Computed values

## silicon (space group Fd-3m, #227), PKA on the Si sublattice, [-0.33 -0.95 -1] recoil in a 144-atom cell at 0 K, 4-fold Si coordination, launched 49° from the vector to a bonded neighbour, initial line of flight passing 0.9 Å from the Si atom 3.7 Å ahead
r2SCAN molecular dynamics results
remark: not checked against measurements; may be too low, as the damage wasn't relaxed
threshold displacement energy for any permanent damage: 11.4 eV
minimum recoil energy to create a vacancy–interstitial pair of either the recoiling atom or another atom: 11.4 eV

## silicon carbide (space group P63mc, #186), PKA on the Si sublattice, primary knock-on atom with 4 bonds to C on one of the crystallographically distinct 4H sites, supercell of 192 atoms at 0 K, launched in the [0.83 -1 0.17 -0.06] direction, 51° from head-on to a bonded atom, along a line missing the carbon atom 3.6 Å ahead by 0.6 Å
r2SCAN molecular dynamics results
remark: not checked against measurements
threshold displacement energy for any permanent damage: 49.1 eV
minimum recoil energy to create a vacancy–interstitial pair of either the recoiling atom or another atom: 49.1 eV